Calculated properties

Calculations on an O vacancy with 2 neighboring O replaced by 2 N, near the a-Al₂O₃/a-InGaZnO₄ interface (in the amorphous Al₂O₃, 0.6 Å away from interface 1) with HSE06 hybrid DFT (remark: one site in one model; a metastable level; includes a wider rearrangement of the stack; this method missed its lab check) yield a thermodynamic transition level ε(+3/+2) relative to the valence band maximum of amorphous InGaZnO₄ of 1.21 eV, a thermodynamic transition level ε(+2/+1) relative to the valence band maximum of amorphous InGaZnO₄ of 1.80 eV and a thermodynamic transition level ε(+1/0) relative to the valence band maximum of amorphous InGaZnO₄ of 1.68 eV.
Calculations on a V_O + NH complex near the a-SiO₂/a-InGaZnO₄ interface (in the amorphous InGaZnO₄, 6.4 Å away from interface 1) with TASK (remark: one site in one model; a metastable level in HSE06; the glass itself may hold the carrier; the passivant doesn't stay bonded at the defect; includes a wider rearrangement of the stack; an unsure charge correction; the same calculation in HSE06 missed its lab check) yield a thermodynamic transition level ε(+3/+2) relative to the valence band maximum of amorphous InGaZnO₄ of 1.63 eV.
Calculations on interstitial H near the interface of amorphous HfO2 on amorphous InGaZnO4 (5.4 Å into the amorphous InGaZnO4 from interface 2, bonded to 1 O at charge +1, bonded to 1 O at charge -1) with r2SCAN meta-GGA (remark: one site in one model; a metastable level in HSE06; the glass itself may hold the carrier; the H stays a proton, with its electrons on the stack's own atoms; the same calculation in HSE06 missed its lab check) yield a thermodynamic transition level ε(0/-1) relative to the valence band maximum of amorphous InGaZnO₄ of 1.50 eV.